Formula & Space group & System & Theory & Result \\
\hline
Rh$_{2}$CoAl$_{3}$ & P$\bar{3}$m1, #164 & - & DFT (PBEsol) & density of states within about 0.2 eV of the Fermi level 0.367 states/eV per atom; shear modulus (Hill average) 107.6 GPa; Young's modulus (Hill average) 274.8 GPa; elastic constant C11 358.1 GPa; elastic constant C12 132.9 GPa; elastic constant C13 123.1 GPa \\
YTa$_{2}$Ge$_{2}$ & I4/mmm, #139 & - & mBEEF & density of states within about 0.2 eV of the Fermi level 0.278 states/eV per atom \\
Nb3CoAl3Ga2 & P-62m & - & PBEsol+SOC & density of states within about 0.2 eV of the Fermi level 0.912 states/eV per atom; largest spin moment on one atom 0.412 μB; largest orbital moment on one atom, in size 0.018 μB \\
MoIr & P4/mmm, #123 & same cell size and shape as VIr & optB88-vdW & density of states within about 0.2 eV of the Fermi level 0.466 states/eV per atom; mean Fermi velocity 7.926 10⁵ m/s \\
Ir$_{4}$Ga$_{3}$Ge & P4/mmm, #123 & - & HSE06 hybrid DFT & density of states within about 0.2 eV of the Fermi level 0.394 states/eV per atom \\
Ta$_{3}$In & P4/mmm, #123 & ε = +2.4% along [001], all other strain components zero & HSE06 hybrid DFT & density of states within about 0.2 eV of the Fermi level 0.404 states/eV per atom; mean Fermi velocity 4.850 10⁵ m/s \\
W$_{2}$CuNi & P4/mmm, #123 & - & TM & density of states within about 0.2 eV of the Fermi level 1.007 states/eV per atom; mean Fermi velocity 3.250 10⁵ m/s \\
TiW$_{2}$Ir & P4$_{2}$/mmc, #131 & same cell size and shape as TiV$_{2}$Ir & DFT (PBEsol) & density of states within about 0.2 eV of the Fermi level 0.840 states/eV per atom \\
ZrNbN2 & Pmmn & - & HSE06 hybrid DFT & density of states within about 0.2 eV of the Fermi level 0.352 states/eV per atom \\
Nb$_{2}$C & P$\bar{3}$m1, #164 & - & HISS & density of states within about 0.2 eV of the Fermi level 0.224 states/eV per atom; mean Fermi velocity 4.377 10⁵ m/s \\
Ti$_{2}$Ga & P6$_{3}$/mmc, #194 & - & MS2 & density of states within about 0.2 eV of the Fermi level 1.095 states/eV per atom \\
Ca$_{2}$Rh$_{2}$Hg & Immm, #71 & - & HSE06 hybrid DFT & density of states within about 0.2 eV of the Fermi level 0.411 states/eV per atom \\
MgRuGa & Cmcm, #63 & - & DFT-LDA & density of states within about 0.2 eV of the Fermi level 0.455 states/eV per atom \\
ZnZr3 & Cmcm & on the lattice of MgZr3 & GAM & density of states within about 0.2 eV of the Fermi level 1.482 states/eV per atom \\
CuAuIn$_{4}$ & P4/mmm, #123 & - & HSEsol+SOC & density of states within about 0.2 eV of the Fermi level 0.325 states/eV per atom \\
VZrS$_{3}$Se & Cm, #8 & - & PBEsol+SOC & density of states within about 0.2 eV of the Fermi level 0.518 states/eV per atom; largest spin moment on one atom 1.047 μB; largest orbital moment on one atom, in size 0.029 μB \\
ZrCuGaAl & Pmmm, #47 & - & DFT-LDA & density of states within about 0.2 eV of the Fermi level 0.363 states/eV per atom; mean Fermi velocity 5.700 10⁵ m/s \\
ordered Sn$_{0.25}$Ge$_{0.375}$Si$_{0.375}$ & Cmm2, #35 & - & DFT-LDA & density of states within about 0.2 eV of the Fermi level 0.033 states/eV per atom \\
V2MoPd & P4/mmm & - & MS2 & density of states within about 0.2 eV of the Fermi level 1.171 states/eV per atom; mean Fermi velocity 2.756 10⁵ m/s \\
ZrIn3 & I4/mmm & +2.4% biaxial strain in the (001) plane, other dimensions held & r2SCAN meta-GGA & density of states within about 0.2 eV of the Fermi level 0.379 states/eV per atom; mean Fermi velocity 6.221 10⁵ m/s; energy relative to the unstrained cell 16.68 meV/atom; mean in-plane stress, positive in tension 4.583 GPa \\
ordered Ge$_{0.25}$Si$_{0.75}$ & R$\bar{3}$, #148 & +1% biaxial strain parallel to (0001) & vdW-DF-C09 & density of states within about 0.2 eV of the Fermi level 0.108 states/eV per atom \\
A15 V3Ga & Pm-3n & -3% biaxial strain in the (001) plane & HSE06 hybrid DFT & density of states within about 0.2 eV of the Fermi level 0.665 states/eV per atom; energy relative to the unstrained cell -5.426 meV/atom; mean in-plane stress, positive in tension -4.643 GPa \\
Ru2Ga3 & I4/mmm & -0.75% uniaxial strain along [100] & r²SCAN+D3(BJ)-ATM+SOC & density of states within about 0.2 eV of the Fermi level 0.336 states/eV per atom; energy relative to the unstrained cell 0.588 meV/atom; uniaxial stress, positive in tension -1.840 GPa \\
W & Pm$\bar{3}$n, #223 & +2.4% biaxial strain parallel to (110) & rMS-RPBEl & density of states within about 0.2 eV of the Fermi level 0.322 states/eV per atom \\